At the TASK level, MgZnAlO2(BO3) (Pbam) shows a computed excess of the least direct gap over the band gap in TASK of 0.18 eV.
According to TASK, AlRhO3 (R3c) has a computed excess of the least direct gap over the band gap in TASK of 0.10 eV.
At the TASK level, TaFeRuAl (F-43m) shows a computed excess of the least direct gap over the band gap in TASK of 0.04 eV.
According to TASK, Li3Ti3V5Co8Ge8 (R3m) has a computed excess of the least direct gap over the band gap in TASK of 0.00 eV.
At the TASK level, ZnBeScAlO5 (Pc) shows a computed excess of the least direct gap over the band gap in TASK of 0.22 eV.
At the TASK level, MgGaAlO4 (Imma) shows a computed excess of the least direct gap over the band gap in TASK of 0.00 eV.
At the TASK level, BeWN2 (P63mc) shows a computed excess of the least direct gap over the band gap in TASK of 0.11 eV.
According to TASK, monoclinic Dy2O3 (C2/m) (remark: 4f levels left out) has a computed excess of the least direct gap over the band gap in TASK of 0.18 eV.